First-principles data

Calculations on a (11-20) slab of rhombohedral CdAlAsSe [R3m] (4.1 Å film) with PBEsol+D3 yield a calculated E_gap of 2.34 eV.
With PET-OMat-S (machine-learned potential), we obtain for a (100) slab of tetragonal MgMnCu2S4 [I-42m] (10.6 Å film) a surface energy γ of 0.62 J m-2.
Calculations on a (100) slab of orthorhombic Y3ZnN [Cmcm] (5.3 Å film) with LDA (remark: doubtful: it includes the strain energy of another functional's geometry) yield a surface energy γ of 1.54 J m-2.
With r2SCAN+rVV10, we obtain for cubic HfZrIrNi [F-43m] a mean density of states in a window of roughly ±0.4 eV centred on E_F of 0.810 states/eV per atom.
Calculations on tetragonal Sc2Pd2Sn [P4/mbm] with MS0 yield a heat of formation of -0.99 eV per atom.
With MACE-MPA-0 (machine-learned potential), we obtain for Pb substituting for Bi in tetragonal Pd6ZnBi [P4/mmm] (1 in 4) a substitutional energy of 0.09 eV.
Calculations on a (100) film of Fe4Ni5 (about 11 Å thick ({110} on the underlying cubic axes), with Ru for the outermost Fe) with r2SCAN yield a net magnetic moment μ of 1.63 μB per atom.
Calculations on Ti2Co2Al [P4/mbm] with LDA (remark: doubtful: it includes the strain energy of another functional's geometry) yield a heat of formation of -0.49 eV per atom.
Calculations on Te substituting for Al in calcium titanate-type MgAl2O4 (1 in 12) with SCAN+rVV10 yield a net spin magnetization integrated over the cell of 0.999 Bohr magnetons and a max. atomic spin moment m_s of 0.347 Bohr magnetons.
Calculations on rhombohedral LaPtPdIn [R3m] with rev-vdW-DF2 yield a calculated E_gap of 0.00 eV.
Calculations on a neutral H interstitial in GaAlN2 [P4/nmm] (32-atom cell, from the pure elements) with r2SCAN yield an energy of formation of 3.49 eV.
With rVV10, we obtain for a sheet of Sb2S3 [P21/m] (1 layer) a cleaving energy of 0.45 J m-2.
Calculations on a (10-10) slab of hexagonal La3ZnAl3Si2 [P-62m] (12.5 Å film) with HSE06 (remark: doubtful: it includes the strain energy of another functional's geometry) yield a surface energy γ of 1.02 J m-2.
With optB88-vdW, we obtain for Re substituting for Hf in rock-salt HfC [Fm-3m] (1 in 16) (remark: doubtful: it includes the strain energy of another functional's geometry) a substitutional energy of 3.35 eV.
Calculations on a 2D form of monoclinic CoFCl [P21/m] (1 layer) with r2SCAN yield a hole conductivity effective mass (directional harmonic mean) of 5.260 m0 and a max. atomic spin moment m_s of 2.634 Bohr magnetons.
Calculations on Se substituting for N (5-fold site) in Rb2N3I [P4/mbm] (1 in 12) with r2SCAN yield a substitutional energy of 1.96 eV.
Calculations on a neutral Zr vacancy defect in monoclinic Sc3Zr [C2/m] (32-atom cell, Sc-rich) with PBEsol yield an energy of formation of 1.67 eV.
Calculations on monoclinic YScInN3 [C2] with HSE06 yield a calculated largest energy gap near the Fermi level of 2.612 eV and a calculated HOMO-LUMO gap of 2.612 eV.
With optPBE-vdW, we obtain for HfTiIr2Ni4Ge4 [I4mm] (remark: doubtful: the cell and its end members may not have kept one structure) a mixing energy relative to TiIrNi2Ge2 and HfIrNi2Ge2 in the P4mm structure of 3.107 meV atom⁻¹.
With r2SCAN, we obtain for Pt substituting for Pd (site 1 of 3) in Ca6Pd5 [C2/m] (1 in 15) a mean density of states in a window of roughly ±0.4 eV centred on E_F of 0.357 states/eV per atom.
With PBEsol, we obtain for As substituting for S (site 5 of 5) in trigonal Hf2Zr2S5Se3 [P3m1] (1 in 15) (remark: doubtful: it includes the strain energy of another functional's geometry) a substitutional energy of 2.79 eV.
With HSE06, we obtain for a (001) slab of orthorhombic WIr3 [Pmmn] (9.6 Å film) a mean density of states in a window of roughly ±0.2 eV centred on E_F of 0.684 states/eV per atom.
With PET-OMat-S (machine-learned potential), we obtain for Sn substituting for Al (next to 9 Al and 3 Cr) in rhombohedral Cr5Al8 [R3m] (1 in 16) a substitutional energy of 1.81 eV.
Calculations on monoclinic In3GaAl4N2P6 [Cm] with PBEsol yield a heat of formation of -0.24 eV per atom.
With PBEsol, we obtain for monoclinic AlInO3 [C2/m] (remark: doubtful) a hole conductivity effective mass (directional harmonic mean) of 3.760 m0.
Calculations on tetragonal Sc3RhAu2 [P4/mmm] with PET-OMat-S (machine-learned potential) (remark: without LO-TO splitting) yield a highest-frequency Γ mode without LO–TO splitting of 268 cm⁻¹.
Calculations on Ga substituting for Sn in cubic La6Sn2NO [Fm-3m] (1 in 8) with vdW-DF (remark: doubtful: it includes the strain energy of another functional's geometry) yield a substitutional energy of 0.67 eV.
With PBEsol, we obtain for orthorhombic TaWIr3Co3 [Amm2] a mean density of states in a window of roughly ±0.4 eV centred on E_F of 0.716 states/eV per atom.
With PBEsol, we obtain for rhombohedral ZrTi3V6Ir2 [R3m] a heat of formation of -0.40 eV per atom.
With WC, we obtain for YAgTiS4 [Imma] (remark: doubtful: it includes the strain energy of another functional's geometry) a heat of formation of -1.34 eV per atom.
Calculations on a (100) slab of tetragonal BaNiAuP [P4/nmm] (3.9 Å film) with PBEsol yield an electron affinity of 4.33 eV.
With TM, we obtain for monoclinic HfPtSi [P21/m] a calculated E_gap of 0.00 eV.